| formula | symmetry | theory | E<sub>form</sub> [eV atom⁻¹] |
|---|---|---|---|
| Al<sub>4</sub>BaS<sub>7</sub> | P6<sub>3</sub>mc, hexagonal | r2SCAN meta-GGA | -1.5 |
| LiBiTe2 | P-3m1 | rev-vdW-DF2 | -0.5 |
| Rh<sub>2</sub>YB<sub>2</sub> | I4/mmm, tetragonal | r2SCAN meta-GGA | -0.7 |
| Be<sub>2</sub>CaNaAs<sub>4</sub> | P4mm, tetragonal | r2SCAN+rVV10 | -0.6 |